At the rev-vdW-DF2 level, the band of the symmetric Ru-C stretch of CH bonded to two C and Ru (one mode per cell) at the reacting site before the step O-Ru(C5H5)* + H2O → O-Ru(OH)* + CpH (earlier: RuCp2 binds at O-H and loses Cp as CpH) on α-cristobalite SiO₂(101) surface with 4.9 single silanol groups per nm² (A_cell = 1.6 nm²) shows an average length of the stretching bonds of 2.127 Å.